[HSE06] Ta₃Si₅C₈ (Pm), neutral Ta vacancy (VTa) (site 2 of 3), 32-atom supercell, elemental reference states (remark: doubtful: it includes the strain energy of another functional's geometry): defect formation enthalpy ΔHf = 2.19 eV
[SevenNet-l3i5 (machine-learned potential)] silver titanium fluoride (Ag₃TiF₇) (R3m), neutral H in an interstitial position (Hᵢ), 33-atom supercell, elemental reference states: defect formation enthalpy ΔHf = -0.56 eV
[r2SCAN+D4] CdZnIn4O8 (C2/m), neutral Li interstitial, 28-atom cell, from the pure elements: defect formation enthalpy ΔHf = -0.84 eV
[mBEEF] ordered Cd₀.₂Hg₀.₆Zn₀.₂Te (Cm), neutral Te vacancy (VTe) (site 4 of 5), 30-atom supercell, elemental reference states (remark: doubtful: it includes the strain energy of another functional's geometry): defect formation enthalpy ΔHf = 2.65 eV
[MACE-MPA-0 (machine-learned potential)] Zr₇TaC₄N₄ (Pm), neutral O in an interstitial position (Oᵢ), 32-atom supercell, elemental reference states: defect formation enthalpy ΔHf = 0.07 eV
[HSE06] VNbMo2O10 (P4mm), neutral O vacancy (next to 1 Nb), 28-atom cell, from the pure elements (remark: doubtful: it includes the strain energy of another functional's geometry): defect formation enthalpy ΔHf = 5.12 eV
[optB86b-vdW] Na₂SO₃ (P3̄), neutral S vacancy (VS), 36-atom supercell, elemental reference states (remark: doubtful: it includes the strain energy of another functional's geometry): defect formation enthalpy ΔHf = 9.50 eV
[HSE06] scandium cobalt silicide (Sc₂CoSi₂) (P4/mbm), neutral Si vacancy (VSi), 30-atom supercell, elemental reference states (remark: doubtful: it includes the strain energy of another functional's geometry): defect formation enthalpy ΔHf = 3.65 eV
[r²SCAN] mercury zinc telluride (HgZn₂Te₃) (Cm), neutral Zn vacancy (VZn), 30-atom supercell, elemental reference states (remark: doubtful): defect formation enthalpy ΔHf = 2.29 eV
[LDA] Pd₆CuBi intermetallic (P4/mmm), neutral Pd antisite on the Bi site (PdBi), 32-atom supercell, elemental reference states (remark: doubtful: it includes the strain energy of another functional's geometry): defect formation enthalpy ΔHf = 1.41 eV
[LDA] V₂MoRu₃ intermetallic (P4/mmm), neutral vanadium antisite on the Ru site (14-fold site), 24-atom supercell, elemental reference states (remark: doubtful: it includes the strain energy of another functional's geometry): defect formation enthalpy ΔHf = -0.65 eV
[LDA] ordered In₀.₃₇₅Ga₀.₆₂₅Se₀.₇₅S₀.₂₅ (Pm), neutral In antisite on the Ga site (InGa) (site 2 of 5), 32-atom supercell, elemental reference states (remark: doubtful: it includes the strain energy of another functional's geometry): defect formation enthalpy ΔHf = 0.11 eV
[HSE06] yttrium scandium indium nitride (YScIn₂N₄) (C2/m), neutral Sc antisite on the In site (ScIn) (site 2 of 2), 32-atom supercell, elemental reference states (remark: doubtful: it includes the strain energy of another functional's geometry): defect formation enthalpy ΔHf = -4.47 eV
[LDA] In₂GaPAs₂ (P1), neutral Ga vacancy (VGa), 36-atom supercell, elemental reference states (remark: doubtful: it includes the strain energy of another functional's geometry): defect formation enthalpy ΔHf = 3.72 eV
[HSE06] PdSe₆Cl₂ (P2₁/c), neutral Se vacancy (VSe) (site 3 of 3), 36-atom supercell, elemental reference states (remark: doubtful: it includes the strain energy of another functional's geometry): defect formation enthalpy ΔHf = 0.61 eV
[LDA] yttrium copper silicide (YCuSi) (P6₃/mmc), neutral interstitial Y (Yᵢ), 24-atom supercell, elemental reference states (remark: doubtful: it includes the strain energy of another functional's geometry): defect formation enthalpy ΔHf = 2.08 eV
[HSE06] barium titanium oxide (BaTi₄O₆) (P4/mmm), neutral O vacancy (VO) (4-fold site), 33-atom supercell, elemental reference states (remark: doubtful: it includes the strain energy of another functional's geometry): defect formation enthalpy ΔHf = 6.78 eV
[r²SCAN] TaPdNiTe3, neutral Ta vacancy in a sheet, 36-atom cell, from the pure elements (remark: doubtful: it includes the strain energy of another functional's geometry): defect formation enthalpy ΔHf = 3.25 eV
[TM] Sc₄PdGa₃ intermetallic (P4/mmm), neutral Pd antisite on the Sc site (PdSc) (8-fold site), 32-atom supercell, elemental reference states (remark: doubtful: it includes the strain energy of another functional's geometry): defect formation enthalpy ΔHf = 0.27 eV
[r²SCAN] ordered Ta₀.₅Nb₀.₅W₁.₇₅Mo₀.₂₅ (P3m1), neutral Nb vacancy (VNb) (14-fold site), 36-atom supercell, elemental reference states: defect formation enthalpy ΔHf = 4.51 eV
[r²SCAN] Au₁₅AgIn₄ intermetallic (P4/mmm), neutral Au antisite on the In site (AuIn) (site 1 of 2), 40-atom supercell, elemental reference states: defect formation enthalpy ΔHf = 0.40 eV
[BEEF-vdW] Sr2RhNi3Sb4 (P-4m2), neutral Ni vacancy (4-fold site), 30-atom cell, from the pure elements (remark: doubtful: it includes the strain energy of another functional's geometry): defect formation enthalpy ΔHf = 0.40 eV
[r²SCAN] Ru₄Pt₃ intermetallic (I4/mmm), neutral Pt antisite on the Ru site (PtRu) (site 2 of 2), ruthenium-rich, 35 atoms/cell: defect formation enthalpy ΔHf = 0.03 eV
[PBEsol] tungsten molybdenum vanadium selenide (WMoVSe₆), neutral Se vacancy (Vac_Se) (next to 1 V and 2 W) in a sheet, 27-atom supercell, elemental reference states: defect formation enthalpy ΔHf = 2.88 eV